UAs2 (space group P4/nmm); r2SCANh; spin magnetic moment of U 2.03 μB [measured: ordered moment = 1.61 μB (for U, neutron diffraction)]